| crystal | system | functional | remark | stable charge state at the a-InGaZnO4 VBM [e] | stable charge state at the CBM of amorphous InGaZnO4 [e] |
|---|---|---|---|---|---|
| near-interfacial V_O in an amorphous Al2O3/InGaZnO4 bilayer, both layers amorphous | z = 1.6 Å into amorphous InGaZnO4, with z = 0 at interface 2 | TASK | one site in one model; shallow levels aren't counted; includes a wider rearrangement of the stack; a lower structure may be missing | 2 | 0.00 |
| near-interfacial V_O in an amorphous HfO2/InGaZnO4 bilayer, both layers amorphous | at a depth of 2.4 Å in amorphous InGaZnO4 from interface 1, with 1 Ga, 2 In and 1 Zn nearest neighbors | TASK | one site in one model; shallow levels aren't counted; includes a wider rearrangement of the stack; a lower structure may be missing | 2 | 0.00 |
| near-interfacial V_O defect containing 2 added H atoms, a-SiO2 on a-InGaZnO4 | z = 1.6 Å into amorphous SiO2, with z = 0 at interface 1 | TASK | one site in one model; shallow levels aren't counted; the passivant doesn't stay bonded at the defect; includes a wider rearrangement of the stack; its depth differs with its charge | 4 | 2 |